First-principles data

- Ni4PtZr in F-43m, #216: HISS calculated VBM–CBM gap 0.0 eV
- Ga3MgNi4 in R-3m, #166: SevenNet-l3i5 (machine-learned potential) (remark: without LO-TO splitting) highest Γ-point phonon frequency 269 cm-1
- BeY3CrS7 in P63: TASK (remark: not the ground state) calculated maximum bandgap in the neighbourhood of the Fermi energy 1.118 eV, calculated energy separation between the highest filled and lowest empty states 1.118 eV
- GaZnZr4 in I422, #97, neutral native Zn interstitial (Zn_i), 24-atom simulation cell, with respect to the elemental phases: HSE (remark: doubtful: it includes the strain energy of another functional's geometry) formation energy E_f 2.1 eV
- Hf2NTi in Immm, #71: r2SCAN+SOC formation energy per atom -1.0 eV atom⁻¹
- MgN2V (10-10) surface in R-3m, #166, film thickness 5.8 Å: GGA-PBEsol magnetic moment 0.1 μB/atom
- AuCuInY, (110) surface slab, ~10 Å thick, outermost Au replaced by Cd: HSE E_vac − EF 4.1 eV
- Cd2Hg2ZnS5 in Cm, (010) surface, 8.1 Å film: optB88-vdW calculated VBM–CBM gap 1.3 eV